First-principles data

We ran PBE on wurtzite InSb (under biaxial strain of +1% in the (112̄0) plane) and found that its out-of-plane strain normal to (112̄0) is -0.690 %.
When CeOTe (P3m1) (+1.6% biaxial strain in the (11-20) plane) is calculated with PBE, the out-of-plane strain normal to (112̄0) is -1.086 %.
When trigonal EuCdZnP₂ (#156) (under biaxial strain of +1.5% in the (112̄0) plane) is calculated with PBEsol, the out-of-plane strain normal to (112̄0) is -0.982 %.
When wurtzite GaP (under biaxial strain of +3% in the (112̄0) plane) is calculated with PBEsol, the out-of-plane strain normal to (112̄0) is -1.393 %.
When alpha-NiS (P63/mmc) (-1.2% biaxial strain in the (11-20) plane) is calculated with PBEsol, the out-of-plane strain normal to (112̄0) is 1.609 %.
When rhombohedral Ga₂Al₃As₃Sb₂ (#160) (under biaxial strain of +2% in the (112̄0) plane) is calculated with PBEsol, the out-of-plane strain normal to (112̄0) is -1.231 %.
When trigonal PbSn₂SSe₂ (#164) (under biaxial strain of -3.6% in the (112̄0) plane) is calculated with PBEsol, the out-of-plane strain normal to (112̄0) is 2.899 %.
When MgCdZn2O4 (P3m1) (+1.5% biaxial strain in the (11-20) plane) is calculated with PBE, the out-of-plane strain normal to (112̄0) is -1.491 %.